Computed values

GGA-PBE gives the AgCuAs2S2 (100) surface (Pmn2_1) (5.8-Å-thick slab) an ionization potential of 5.0 eV.
r²SCAN predicts that a neutral tin-on-magnesium antisite defect (SnMg) in ordered Mg$_2$Sn$_{0.5}$Si$_{0.5}$O$_4$ (F$\bar{4}$3m) (28-atom simulation cell) has a mean outward shift of the defect site's first shell of neighbours of 0.162 Å and a largest shift of a host atom of 0.469 Å.
DFT-LDA gives a neutral Ti vacancy (next to 6 N) in Ti3CN2 (P-3m1) (24-atom cell) a density of states within about 0.4 eV of the Fermi level of 0.255 states/eV per atom.
r²SCAN gives calcium incorporated on the scandium sublattice (CaSc) in LuScSi$_2$O$_7$ (C2) (site fraction 1/4) a net spin moment of the cell of 1 μB and a largest spin moment on one atom of 0.130 μB.